At the DFT-PBEsol level, substitutional Ti on the Nb site (TiNb) in Ta₂NbN₃ (space group P6̄, no. 174) (with 16.7% titanium) shows a DOS within ~0.4 eV of EF of 0.098 states/eV per atom.
According to DFT-r2SCAN, substitutional Hf on the W site (HfW) (next to 10 Si) in W₃MoGeSi₇ (space group Amm2, no. 38) (sublattice concentration 1/6) has a DOS within ~0.4 eV of EF of 0.185 states/eV per atom.
At the revPBE level, LaAuAl3 (space group I4mm) shows a DOS within ~0.4 eV of EF of 0.284 states/eV per atom.
At the DFT-PBE level, substitutional Co on the Ni site (CoNi) in CaF2-type NiSi₂ (with 6.25% cobalt) (remark: doubtful) shows a DOS within ~0.4 eV of EF of 0.318 states/eV per atom.
According to DFT-PBE, MoAlB MAB phase (space group Cmcm) has a DOS within ~0.4 eV of EF of 0.228 states/eV per atom.
At the PBE+D3(BJ) level, TaW2MoS8 (space group P-6m2) shows a DOS within ~0.4 eV of EF of 0.173 states/eV per atom.
According to DFT-r2SCAN, a neutral vacancy on the Ni sublattice (VNi) (site 2 of 3) in PtNiSi₂ (space group Pm, no. 6) (24-atom host supercell) has a DOS within ~0.4 eV of EF of 0.290 states/eV per atom.
At the DFT-PBEsol level, Hf₃ZrC₃N (space group R3m, no. 160) shows a DOS within ~0.4 eV of EF of 0.164 states/eV per atom.
According to DFT-r2SCAN, a neutral vacancy on the Si sublattice (VSi) (site 3 of 3) in Nb₃WSi₈ (space group Immm, no. 71) (36-atom host supercell) has a DOS within ~0.4 eV of EF of 0.340 states/eV per atom.
According to DFT-r2SCAN, TiMoS₂Te₂ (space group P6̄m2, no. 187) (remark: doubtful) has a DOS within ~0.4 eV of EF of 0.576 states/eV per atom.
According to DFT-PBE, a neutral Al antisite on the W site (AlW) (next to 8 Al and 4 Au) in W₂AuAl₅ (space group P4/mmm, no. 123) (32-atom host supercell) has a DOS within ~0.4 eV of EF of 0.398 states/eV per atom.
At the DFT (LDA) level, Ti₇CN₆ (space group R3̄m, no. 166) shows a DOS within ~0.4 eV of EF of 0.376 states/eV per atom.
According to DFT-PBEsol, substitutional Pt on the Ni site (PtNi) in NiSi (space group Pmmn, no. 59) (sublattice concentration 1/16) has a DOS within ~0.4 eV of EF of 0.299 states/eV per atom.
According to DFT-PBEsol, a neutral Hf antisite on the Ta site (HfTa) in HfTaC₂ (space group R3̄m, no. 166) (28-atom host supercell) has a DOS within ~0.4 eV of EF of 0.253 states/eV per atom.
At the LAK level, TaMoS₄ (space group P6̄m2, no. 187) shows a DOS within ~0.4 eV of EF of 0.315 states/eV per atom.
According to SCAN, a neutral Si antisite on the C site (SiC) in CSi₇ (space group P4̄m2, no. 115) (32-atom host supercell) has a DOS within ~0.4 eV of EF of 0.043 states/eV per atom.
According to DFT-PBE, a neutral Ni vacancy in CoNiCu4 (space group R-3m) (24-atom cell) has a DOS within ~0.4 eV of EF of 1.030 states/eV per atom, a spin polarisation of the electronic states near the Fermi level of -46.06 %, a total magnetic moment per cell of 7.288 μB and a maximum spin magnetic moment on a single atom of 1.668 μB.
According to PBE+D3(BJ), In₂GaS₄ (space group P3m1, no. 156) has a DOS within ~0.4 eV of EF of 0.360 states/eV per atom.
At the DFT-PBEsol level, Mn₂IrGe (space group F4̄3m, no. 216) shows a DOS within ~0.4 eV of EF of 0.708 states/eV per atom, a spin polarisation of the electronic states near the Fermi level of 79.63 % and a maximum spin magnetic moment on a single atom of 2.879 μB.
At the DFT-PBE level, substitutional Ag on the In site (AgIn) in Pt₅InP (space group P4/mmm, no. 123) (sublattice concentration 1/4) shows a DOS within ~0.4 eV of EF of 0.326 states/eV per atom.
According to DFT-PBE, substitutional Sn on the Al site (SnAl) in Al₂Cu (space group P3̄m1, no. 164) (+2% (0001) biaxial strain ({111} of the parent cubic lattice), 1 out of 18 replaced) has a DOS within ~0.4 eV of EF of 0.284 states/eV per atom.
At the DFT-r2SCAN level, a neutral C vacancy (next to 2 Hf and 4 Ta) in HfTa3C4 (space group Pm-3m) (32-atom cell) shows a DOS within ~0.4 eV of EF of 0.294 states/eV per atom.
According to DFT-PBEsol, Au (space group Fm3̄m, no. 225) has a DOS within ~0.4 eV of EF of 0.295 states/eV per atom.
According to DFT-PBE, substitutional Bi on the Mo site (BiMo) in CrMoCN (space group P3m1, no. 156) (sublattice concentration 1/9) has a DOS within ~0.4 eV of EF of 0.487 states/eV per atom, a spin polarisation of the electronic states near the Fermi level of 3.40 %, a total magnetic moment per cell of 2.061 μB and a maximum spin magnetic moment on a single atom of 1.783 μB.